First-principles data

crystal	space group	case	functional	remark	result
stannite Cu₂CdSnTe₄	-	titanium incorporated on the cadmium sublattice (Ti_Cd), substituted fraction x = 1/4	PBEsol+DMFT	-	largest screened d-shell local moment in the paramagnetic phase 1.565 μB; largest instantaneous d-electron local moment 2.089 μB
Ni₂SnTe₂	P6₃/mmc	2D sheet, layer count 3	PBEsol+DMFT	-	largest screened d-shell local moment in the paramagnetic phase 0.073 μB; largest instantaneous d-electron local moment 0.989 μB; quasiparticle mass enhancement 1.184
L12 CrNi₃	Pm3̄m	molybdenum incorporated on the chromium sublattice (Mo_Cr), substituted fraction x = 1/8	PBEsol+DMFT	-	largest screened d-shell local moment in the paramagnetic phase 3.118 μB; largest instantaneous d-electron local moment 3.472 μB
BaMnCO₃F₂	P6₃/m	nitrogen incorporated on the oxygen sublattice (N_O), substituted fraction x = 1/18	PBEsol+DMFT	-	largest screened d-shell local moment in the paramagnetic phase 4.879 μB; largest instantaneous d-electron local moment 4.891 μB
LaCoC	P4₂/mmc	neutral carbon on the cobalt site (C_Co), simulation box of 24 atoms	PBEsol+DMFT	-	largest screened d-shell local moment in the paramagnetic phase 1.409 μB; largest instantaneous d-electron local moment 1.749 μB
Ru₂Pt₂NiAl₅	P4/mmm	-	PBEsol+DMFT	-	largest screened d-shell local moment in the paramagnetic phase 0.074 μB; largest instantaneous d-electron local moment 1.358 μB; quasiparticle mass enhancement 1.097
Ba3Ni2O6	I4/mmm	-	PBEsol+DMFT	-	largest screened d-shell local moment in the paramagnetic phase 0.914 μB; largest instantaneous d-electron local moment 1.470 μB; quasiparticle mass enhancement 2.711
Rh₃Pt	I4/mmm	neutral rhodium monovacancy (V_Rh) (site 1 of 2), simulation box of 32 atoms	PBEsol+DMFT	-	largest screened d-shell local moment in the paramagnetic phase 0.314 μB; largest instantaneous d-electron local moment 1.333 μB
Mn3Rh2Se8	C2/m	Ir substituting for Rh, 1 in 4	PBEsol+DMFT	not the ground state	largest screened d-shell local moment in the paramagnetic phase 4.413 μB; largest instantaneous d-electron local moment 4.465 μB
Mn₂IrN	P6̄m2	-	PBEsol+DMFT	-	largest screened d-shell local moment in the paramagnetic phase 0.665 μB; largest instantaneous d-electron local moment 2.141 μB; quasiparticle mass enhancement 1.659
KMnTe₂	I4̄m2	(100) slab, thickness t = 10.7 Å	PBEsol+DMFT	-	largest screened d-shell local moment in the paramagnetic phase 3.935 μB; largest instantaneous d-electron local moment 4.034 μB
MnIrCl₆	C2	2D sheet, layer count 2	PBEsol+DMFT	-	largest screened d-shell local moment in the paramagnetic phase 4.601 μB; largest instantaneous d-electron local moment 4.649 μB
C14 HfFe2	P63/mmc	(10-10) surface, 8.4 Å film	PBEsol+DMFT	-	largest screened d-shell local moment in the paramagnetic phase 2.045 μB; largest instantaneous d-electron local moment 2.460 μB; quasiparticle mass enhancement 2.820
MgCoO₃	R3̄	-	PBEsol+DMFT	-	largest screened d-shell local moment in the paramagnetic phase 0.970 μB; largest instantaneous d-electron local moment 1.544 μB
KCrSeTe	R3m	(112̄0) slab, thickness t = 7.9 Å	PBEsol+DMFT	-	largest screened d-shell local moment in the paramagnetic phase 3.455 μB; largest instantaneous d-electron local moment 3.655 μB
L12 Fe3Ga	Pm-3m	Mo substituting for Ga, 1 in 8	PBEsol+DMFT	-	largest screened d-shell local moment in the paramagnetic phase 1.806 μB; largest instantaneous d-electron local moment 2.332 μB
CsFeS₂O₈	P3̄	neutral sulfur monovacancy (V_S), simulation box of 36 atoms	PBEsol+DMFT	not the ground state	largest screened d-shell local moment in the paramagnetic phase 4.735 μB; largest instantaneous d-electron local moment 4.760 μB
WFe₄Al	F4̄3m	neutral aluminum on the tungsten site (Al_W), simulation box of 24 atoms	PBEsol+DMFT	-	largest screened d-shell local moment in the paramagnetic phase 1.072 μB; largest instantaneous d-electron local moment 2.037 μB
VSnS₄	P2/c	2D sheet, 1-layer slab	PBEsol+DMFT	-	largest screened d-shell local moment in the paramagnetic phase 0.866 μB; largest instantaneous d-electron local moment 1.903 μB; quasiparticle mass enhancement 1.898
ScFeGe	P4/nmm	Pt substituting for Fe, 1 in 8	PBEsol+DMFT	-	largest screened d-shell local moment in the paramagnetic phase 1.155 μB; largest instantaneous d-electron local moment 2.032 μB
LiCrGe₂O₆	C2/c	(001) slab, thickness t = 10.2 Å	PBEsol+DMFT	-	largest screened d-shell local moment in the paramagnetic phase 2.926 μB; largest instantaneous d-electron local moment 3.051 μB
Ni₁₀HgAu	C2/m	-	PBEsol+DMFT	-	largest screened d-shell local moment in the paramagnetic phase 0.332 μB; largest instantaneous d-electron local moment 1.026 μB; quasiparticle mass enhancement 2.363
Rb2RuCl4Br2	I4/mmm	-	PBEsol+DMFT	-	largest screened d-shell local moment in the paramagnetic phase 1.757 μB; largest instantaneous d-electron local moment 2.140 μB
Ti₂Nb₂CN₃	P4mm	(110) slab, thickness t = 6.5 Å	PBEsol+DMFT	-	largest screened d-shell local moment in the paramagnetic phase 0.122 μB; largest instantaneous d-electron local moment 1.643 μB; quasiparticle mass enhancement 1.128